Calculated properties

OH-terminated amorphous InGaZnO4 (6.9 OH nm⁻²), gain peak (mostly the O-H stretch of OH bonded to Ga and Mo) in the infrared difference spectrum (after less before, reacting groups only, field normal to the surface, 20 cm-1 line width) of the step O-H* + MoO2Cl2 → O-MoO2Cl* + HCl, computational cell 1.2 nm² in area by r²SCAN+rVV10 (remark: not checked against measurements; one small patch, and a learned potential made the glass; the product may have lower forms) -> infrared intensity gained (per cell, as that of one line of the same height) 5.1 km/mol
the reaction SiH3CH3* → SiH2CH3* + H* on Co/Si-terminated CoSi(100) precovered with 8.5 Cl per nm², 1.17 nm² cell by r²SCAN+rVV10//rev-vdW-DF2 (remark: not checked against measurements; the surface itself rearranges; the layer rearranges into a higher form than its reference, and a lower one may exist; the slab's lower magnetic state isn't used) -> reaction energy (each species adsorbed separately) 0.05 eV
a single Co adatom on Ru(0001) with Mo in a quarter of its top layer by r²SCAN+rVV10 (remark: the added element's arrangement is assumed) -> distance to the nearest Ru atom (at the easiest hop's saddle) 2.35 Å, height above the clean surface's outermost atom (at the easiest hop's saddle) 1.93 Å, Bader charge (at the easiest hop's saddle) 0.12 e, magnitude of its Hirshfeld spin moment (at the easiest hop's saddle) 2.14 μB
H at an interstitial site in amorphous In-Hf oxide (In:Hf = 5:1 at. ratio), N = 155 atoms, sample 4 by HISS (remark: a learned potential made the glass; the activation energy is too high, to judge by measurements on In-Ga-Zn oxides) -> long-range migration barrier from the deepest site (charge +1) 1.56 eV
gaseous SiH2(C2H4), name: (ethylene)dihydridosilicon by binary-encounter-Bethe (BEB) theory on G0W0 levels//ωB97X-D3(BJ) (remark: not checked against measurements) -> electron-impact ionization rate coefficient (Maxwellian electrons, kT = 2 eV) 3.2e-16 m³/s, electron-impact ionization rate coefficient (Maxwellian electrons, kT = 3 eV) 2.5e-15 m³/s, electron-impact ionization rate coefficient (Maxwellian electrons, kT = 5 eV) 1.5e-14 m³/s, electron-impact ionization rate coefficient (Maxwellian electrons, kT = 10 eV) 7.6e-14 m³/s
monoclinic HfO2 [P21/c], Si on Hf's site next to interstitial Cu, charge 0, C1 symmetry by DFT-r2SCAN -> mean distance from Si to 3 O neighbours (for the defect's Si) 1.650 Å, net spin moment 1 μB
α-Al2O3 [R-3c], interstitial Au, in its lowest form at each charge by DFT-HSE06 (remark: not checked against measurements) -> relaxation volume (charge +1, Fermi level at the valence band top) 24.1 Å³, relaxation volume (charge +1, Fermi level at the conduction band bottom) 32.3 Å³, slope of the formation energy with tensile biaxial strain in the (001) plane (charge +1, Fermi level at the valence band top) -379 meV/%, slope of the formation energy with tensile strain under uniaxial stress along [100] (charge +1, Fermi level at the valence band top, minimum over orientations) -161 meV/%, slope of the formation energy with tensile strain under uniaxial stress along [100] (charge +1, Fermi level at the valence band top, maximum over orientations) -117 meV/%
Si(CH3)2* → SiCH3* + CH3* on the Al/Cu-terminated θ-CuAl2(101) surface by rev-vdW-DF2 -> C-Si distance in the transition state (breaking bond) 2.44 Å, magnitude of the transition state's imaginary frequency (rigid slab) 220 cm-1, net Bader charge on the adsorbate in the transition state -1.00 e, zero-point correction to the forward barrier -0.03 eV
near-interfacial oxygen vacancy in the Si4O5N2/Si(001) system, within a-Si4O5N2, 4.7 Å beyond interface 1, first shell of 2 Si by DFT-r2SCAN (remark: one site in one model; the defect moves or rebonds away from this site; its rebonding leaves an atom further out short of a bond; not converged with the cell's size; the same calculation in HSE06 missed its lab check) -> effective correlation energy U (charge +1) 0.79 eV
rutile TiO2 [P42/mnm], Tc on Ti's site, charge -1, spin 1, about D2h symmetry, nucleus: Ti with 6 O at 1.86 to 2.05 Å, 2.84 Å from the atom with the most spin, mean of 2 alike by PBEsol on HSE06 geometries (remark: not checked against measurements) -> quadrupole coupling eQVzz/h of ⁴⁷Ti 17.3 MHz
α-quartz silicon(IV) oxide, complex formed by substitutional Sn on the Si site and substitutional Sn on the Si site, charge -1, spin 1/2, about C1 symmetry, nucleus: Si with 4 O at 1.59 to 1.62 Å, 4.89 Å from the atom with the most spin by PBEsol on HSE06 geometries (remark: a lower, rearranged state exists) -> net spin on the atom (in its Voronoi cell) 0.006 electrons
initially bare tetragonal SrTiO3(001), SrO-ended, after replacing 5.0 O per nm² by S, periodic surface cell, 1.21 nm² in area by HSE06//r²SCAN+rVV10 -> highest occupied level of the slab's upper half (relative to vacuum) -6.25 eV, lowest unoccupied level of the slab's upper half (relative to vacuum) -3.82 eV
AlH(CH3)2* on Al/Rh-terminated RhAl(110) precovered with 15.8 Al*/nm², slab area 1.01 × 10⁻¹⁴ cm² per cell by optB88-vdW//rev-vdW-DF2 (remark: the same calculation in rev-vdW-DF2 missed its lab check on clean surfaces) -> adsorption energy (negative if bound) -1.56 eV
Ti5Si3 (pentatitanium trisilicide) [P6_3/mcm], Mn5Si3-type, uniaxial tension along [0001], other stress components relaxed by RPBE (remark: the same calculation in r2SCAN missed its lab check; in r2SCAN an instability sets in before the peak) -> ideal tensile strength (first peak of the true stress) 22.8 GPa
reaction NiCp2* → Ni(cyclo[CCHCHCHCH])(Cp)* + H* on Ni/Si-terminated NiSi(111) precovered with 2.6 N(CH3)2 per nm², slab area 1.54 × 10⁻¹⁴ cm² per cell by r²SCAN+rVV10//rev-vdW-DF2 (remark: the same calculation in rev-vdW-DF2 missed its lab check on clean surfaces' barriers; any barrier to entering the layer is left out) -> energy of the transition state relative to the gas-phase reactant -0.37 eV
decomposition step of surface-bound cyclic C(CF3)CHC(CF3)OSiHO to cyclic C(CF3)CHC(CF3)OSiO plus adsorbed H on Ir(111) by optB88-vdW//rev-vdW-DF2 (remark: not checked against measurements) -> reaction energy (each species adsorbed separately) 0.25 eV
Al4AsSb3 [P-43m], Co interstitial defect, atomically ordered alloy by r²SCAN+rVV10 -> Bader charge of the Co atom (defect charge +1) 0.19 e, Bader charge of the Co atom (defect charge 0) 0.00 e
InGaZnO4 (space group R3m) with 6.25% Y substitution on the In sublattice (7.7×10²⁰ cm⁻³), host crystal with unmixed Ga and Zn layers at its undoped r2SCAN lattice constants, regularly spaced neutral dopants, without spin-orbit effects by TASK on r²SCAN geometries (remark: not checked against measurements) -> band velocity relative to the undoped band's (corrected for the array's band folding, conduction band, at the level that one electron per dopant would reach) 1.01, spectral weight kept by the unfolded band (conduction band, at the level that one electron per dopant would reach) 97 %, share of the band on Y (conduction band, at the level that one electron per dopant would reach) 0.3 %, share of the band on the replaced atom before doping (conduction band, at the level that one electron per dopant would reach) 1.7 %
a-InZnO (In:Zn = 1:2), O atom (bonded to 1 In and 3 Zn; 2.64 Å from the defect) at interstitial H (charge -1; as H on metal; nearest metals In at 1.8 Å, Zn at 1.9 Å, Zn at 2.1 Å, In at 2.9 Å and In at 2.9 Å) by DFT-r2SCAN (remark: such values missed their lab check; a learned potential made the glass; usually not the lowest form at this charge) -> quadrupole coupling C_Q of ¹⁷O 1.02 MHz, field-gradient asymmetry η 0.84
amorphous GeSe2 network, reaction Ge-Se + HF → Ge-F + H-Se of one molecule with one Ge-Se bond, in the pre-reactive complex for attack at Ge in 4-fold Se coordination, at a typical 2.37 Å bond to a leaving Se that links 2 Ge at an angle of 98° by r²SCAN+rVV10 (remark: a learned potential made the glass) -> distance from the attacked Ge to the leaving Se 2.38 Å, distance from the attacked Ge to the molecule's F 4.62 Å, distance from the molecule's F to the transferred H 0.96 Å, distance from the leaving Se to the transferred H 3.97 Å
gas-phase protolysis Ti(N(CH3)2)2Cl2 + N2H4 → Ti(N(CH3)2)2(NH2NH)Cl + HCl by r²SCAN-D4//ωB97X-D3(BJ) (remark: the same calculation in ωB97M-V missed its lab check on activation energies; DFT didn't confirm the whole path) -> transition-state enthalpy at 298 K (relative to the separated reactants, singlet path, step 1 of 2) 1.9 kJ/mol
single Fe adatom at a type-A step edge (square microfacet) of Au(111) by r²SCAN+rVV10 (remark: the adatom is metastable, as it's lower once it enters or rearranges the surface) -> distance to the nearest Au atom (at the step's foot) 2.54 Å, Bader charge (at the step's foot) 0.79 e, magnitude of its Hirshfeld spin moment (at the step's foot) 3.43 μB
zinc-blende GeSi, substitutional Pd on the Si site, an ordered alloy, charge +1, spin 1/2, about C3v symmetry, nucleus: Ge with 3 Si at 2.39 Å and 1 Pd at 2.43 Å, with the most spin by DFT-HSE06 (remark: sensitive to the k-mesh; the isotropic part lacks core polarization) -> principal ⁷³Ge hyperfine value (smallest in size) -36.9 MHz, principal ⁷³Ge hyperfine value (middle in size) -36.9 MHz, principal ⁷³Ge hyperfine value (largest in size) -80.8 MHz
pre-reaction complex of the gas-phase protonolysis MoOCl4 + CH3C(O)OH → MoO(CH3C(O)O)Cl3 + HCl, S = 0 by ωB97M-V//ωB97X-D3(BJ) (remark: not checked against measurements) -> enthalpy at 298 K relative to the separated reactants -72.9 kJ/mol